Computed values

BaGa₂SiSe₆ (P1) was studied in Boltzmann equation in r2SCAN+rVV10, where its off-diagonal share of the lattice thermal conductivity at 300 K from r2SCAN Boltzmann transport equals 10.91 %, its ratio of largest to smallest principal lattice thermal conductivity at 300 K from the phonon Boltzmann equation at the r²SCAN level equals 1.17, its lowest principal lattice thermal conductivity at 300 K from the phonon Boltzmann equation with r2SCAN force constants equals 0.85 W/(m·K), its average frequency-normalised phonon linewidth at 300 K (Boltzmann transport, r2SCAN) equals 2.03 % and its r2SCAN BTE lattice thermal conductivity at 300 K, averaged over x, y and z equals 0.90 W/(m·K). Na₃Sn₂ (R-3m) was studied in r²SCAN, where its shear modulus μ equals 10 GPa and its Young's modulus equals 27 GPa.